Calculations on a substitutional Bi dopant in diamond cubic silicon (defect charge of +1) with DFT-PBEsol (remark: from a small supercell, whose images affect the defect strongly) yield a distance from Bi to Si (the 4 nearest Si) of 2.62 Å and a stretching force constant between Bi and Si (the 4 nearest Si) of 7.2 eV/Å².